Computed values

## trigonal Hf3ZrCrFeAl6 (No. 156)
r2SCAN with spin-orbit coupling in second variation results
K (r2SCAN): -2.16 MJ/m³
magnetocrystalline anisotropy energy per magnetic atom (r2SCAN): -1.373 meV
orbital contribution μ_L to the moment of the most magnetic atom in r²SCAN: -0.032 Bohr magnetons

## tetragonal Mn2Ir (No. 139)
r2SCAN with spin-orbit coupling in second variation results
K (r2SCAN): 6.95 MJ/m³
magnetocrystalline anisotropy energy per magnetic atom (r2SCAN): 0.919 meV
orbital contribution μ_L to the moment of the most magnetic atom in r²SCAN: 0.030 Bohr magnetons